Computed values

crystal & case & functional & remark & result \\
\hline
Sr-doped polar orthorhombic Hf$_{0.75}$Zr$_{0.25}$O$_{2}$ (Pca2₁) with Sr on 3.12% of cation sites and charge-compensating vacancies on 1.56% of O sites & fully relaxed, single Hf$_{23}$Zr$_{8}$SrO$_{63}$ SQS & r2SCAN+rVV10 & - & average bond distance of Sr to its bonded neighbors 2.436 angstrom \\
perovskite SrTiO3 with 4 Na for Sr and 4 Ta for Ti in 8 formula units & one quasi-random cell, stress-free, space group P1 & r2SCAN+rVV10 & not checked against measurements & average length of the bonds to strontium 2.680 angstrom; smallest nearest-neighbor distance around Sr 2.522 angstrom; effective number of nearest neighbors around Sr 10.4; maximum Sr displacement from the ideal position 0.20 angstrom; average length of the bonds to sodium 2.611 angstrom; smallest nearest-neighbor distance around Na 2.429 angstrom \\